First-principles data

Formula & Space group & System & measured & Theory & Calculated direct band gap [eV] \\
\hline
tetragonal Sn4GeTe5 & I4/mmm, No. 139 & - & - & DFT-HSE06 & 0.319 \\
rhombohedral ZnPb3STe3 & R3m, No. 160 & - & - & EV93 & 1.644 \\
diamond cubic silicon & Fd-3m, No. 227 & - & smallest direct gap = 3.4 eV (298 K, at Γ) & HSE06@PBE & 3.287 \\
2H-CuYO2 & P6_3/mmc, No. 194 & biaxially strained by -1.2% in the (10-10) plane & - & DD-RSH-CAM & 4.899 \\